Simulation summary

[HSE06 hybrid DFT] N occupying the oxygen site in a-InGaZnO4, at an O site originally bonded to Ga at 1.88 Å, Zn at 2.06 Å, Ga at 2.15 Å, In at 2.18 Å (remark: a learned potential made the glass; not checked against measurements, and a related check on crystals missed; one site in one model; may include the glass's own relaxation; includes a lasting rearrangement of the glass): (+/−) charge transition level above the VBM = 1.35 eV
[HSE06 hybrid DFT] amorphous indium gallium oxide (In:Ga = 2:1 in atomic ratio) with interstitial oxygen, at a site where it rests at charge 0 as a peroxide ion, with O bonded to In at 2.26 Å, In at 2.35 Å, and O bonded to Ga at 1.93 Å, In at 2.21 Å, In at 2.40 Å (remark: a learned potential made the glass; not checked against measurements, and a related check on crystals missed; one site in one model; includes a lasting rearrangement of the glass): (0/2−) charge transition level above the VBM = 1.38 eV
[HSE06 hybrid DFT] hafnon (hafnium silicate), vacancy on the O sublattice (V_O), net spin 1 μB at charge +1 and 0 μB at charge 0 (remark: one charge is never the lowest (negative U)): (+/0) charge transition level above the VBM = 3.05 eV, (+/0) charge transition level below the CBM = 4.19 eV
[r2SCAN with HSE06 band edges] 3C-SiC (space group F-43m), Cd on C's site (remark: a lower state may be missing): (2+/+) charge transition level above the VBM = 1.40 eV, (2+/+) charge transition level below the CBM = 0.82 eV, (+/0) charge transition level above the VBM = 2.19 eV, (+/0) charge transition level below the CBM = 0.04 eV
[G₀W₀@r2SCAN + r2SCAN relaxation energies] α-silicon nitride, As at the N position (As_N), on the 6c site with 3 Si neighbours at a mean 1.73 Å (remark: the host's gap may be too narrow; not converged with the cell's size; not checked against measurements): (2+/+) charge transition level above the VBM = 1.22 eV, (+/0) charge transition level above the VBM = 1.47 eV, (0/2−) charge transition level above the VBM = 5.35 eV
[r2SCAN+rVV10] N_S + N_S (top–bottom nearest neighbors) in MoS2 (2H, free-standing monolayer) (remark: such values missed their lab check): (0/−) charge transition level above the VBM = 1.47 eV, (0/−) charge transition level below the CBM = 0.30 eV, defect level ε(0/-1) with respect to the vacuum level = -4.69 eV, (−/2−) charge transition level above the VBM = 1.91 eV, (−/2−) charge transition level below the CBM = -0.14 eV, defect level ε(-1/-2) with respect to the vacuum level = -4.25 eV
[DD-RSH-CAM] ordered In0.125Al0.875N (space group Cm, no. 8), Sn at the Al position (Sn_Al), an ordered alloy, on the 2a site with 4 N neighbours at a mean 1.91 Å (remark: a lower state may be missing; this method missed its lab check): (+/−) charge transition level above the VBM = 4.60 eV, (+/−) charge transition level below the CBM = 0.62 eV
[HSE06 hybrid DFT] low quartz (silica), Pt at the Si position (Pt_Si) (remark: spin-orbit coupling matters here, and is left out; less sure for a partly filled d or f shell; the host's gap may be too narrow): (2−/4−) charge transition level above the VBM = 7.22 eV, (2−/4−) charge transition level below the CBM = 0.60 eV
[HSE06 hybrid DFT] zinc-blende GaP (space group F-43m), Ta on Ga's site (remark: spin-orbit coupling matters here, and is left out; less sure for a partly filled d or f shell; a charge may not be stable): (2+/+) charge transition level above the VBM = 0.27 eV, (2+/+) charge transition level below the CBM = 1.99 eV
[HSE06 hybrid DFT] Cl on Se's site beside Cl on Se's site in the same plane in free-standing monolayer 2H-WSe2 (remark: such values missed their lab check): (0/−) charge transition level above the VBM = 1.86 eV, (0/−) charge transition level below the CBM = 0.22 eV, defect level ε(0/-1) with respect to the vacuum level = -3.62 eV
[DD-RSH-CAM] β-molybdenum disilicide (space group P6222, no. 180), S at the Si position (S_Si) (remark: an unsure finite-size correction; a charge may not be stable; this method missed its lab check): (2+/0) charge transition level above the VBM = 0.08 eV, (2+/0) charge transition level below the CBM = 0.28 eV
[DD-RSH-CAM] Al7BN8 (space group Cm), C on N's site, an ordered alloy, on the 2a site with 1 B + 3 Al neighbours at a mean 1.83 Å (remark: a charge may not be stable; this method missed its lab check): (+/0) charge transition level above the VBM = 2.09 eV, (+/0) charge transition level below the CBM = 3.82 eV, (0/−) charge transition level above the VBM = 2.11 eV, (0/−) charge transition level below the CBM = 3.80 eV